CaBi2ZrO6 [R3] by DFT (r2SCAN) → elastic constant C15 -11.2 GPa
Ba3Ga10GeO20 [C2/m] by DFT (r2SCAN) → elastic constant C46 4.5 GPa
Ba3Al10GeO20 [C2/m] by DFT (r2SCAN) → elastic constant C11 211 GPa, elastic constant C12 86.6 GPa, elastic constant C13 84.5 GPa, elastic constant C22 232 GPa, elastic constant C23 103 GPa, elastic constant C33 236 GPa
MnCo8 [I4/mmm] by DFT (r2SCAN) → elastic constant C11 340 GPa, elastic constant C12 81.0 GPa, elastic constant C13 169 GPa, elastic constant C33 236 GPa, elastic constant C44 139 GPa, elastic constant C66 37.5 GPa
PdAg2Zn3 [P4/mmm] by DFT (r2SCAN) → elastic constant C11 135 GPa, elastic constant C12 111 GPa, elastic constant C13 114 GPa, elastic constant C33 121 GPa, elastic constant C44 67.0 GPa, elastic constant C66 61.1 GPa
SrGaAlS4 [P4/nbm] by DFT (r2SCAN) → elastic constant C11 62.1 GPa, elastic constant C12 21.8 GPa, elastic constant C13 18.2 GPa, elastic constant C33 120 GPa, elastic constant C44 22.7 GPa, elastic constant C66 20.1 GPa
BiSc2O2 [I4/mmm] by DFT (r2SCAN) → elastic constant C11 166 GPa, elastic constant C12 95.7 GPa, elastic constant C13 33.5 GPa, elastic constant C33 135 GPa, elastic constant C44 17.1 GPa, elastic constant C66 76.3 GPa
C11H13CuN5O4 [P-1] by r2SCAN+rVV10 → elastic constant C45 -1.1 GPa, elastic constant C46 -1.7 GPa, elastic constant C56 0.8 GPa
BaPtIn [C2/m] by DFT (r2SCAN) → elastic constant C46 5.8 GPa
VCr2Ru5 [Fmm2] by DFT (r2SCAN) → elastic constant C11 398 GPa, elastic constant C12 158 GPa, elastic constant C13 199 GPa, elastic constant C22 451 GPa, elastic constant C23 143 GPa, elastic constant C33 415 GPa
Nd2Mn3Sb4S12 [P-1] by DFT (r2SCAN) → elastic constant C45 -4.3 GPa, elastic constant C46 -2.3 GPa, elastic constant C56 0.7 GPa
TiF4 [C2/c] by r2SCAN+rVV10 → elastic constant C46 -3.8 GPa